Q: What does r2SCAN+rVV10 give for the reaction O-[C3H9Si]* + Ni(dmap)2 → O-Ni(dmap)* + [C3H9Si]dmap (Ni(dmap)2 = bis(1-dimethylamino-2-propoxo)nickel) at a full inhibitor layer of (dimethylamino)trimethylsilane (bound by SiMe3(NMe2) + H* → SiC3H9* + C2H7N; 2.8 per nm²) on amorphous SiO2 surface with an OH density of 4.1 nm⁻² (lateral cell area: 1.45 nm²) (remark: one patch of a glass that a learned potential made; the slab has a lower form)?
A: The Bader charge of the reacting Si atom at the transition state is 3.00 e and the Bader charge of the reacting Ni atom at the transition state is 1.08 e.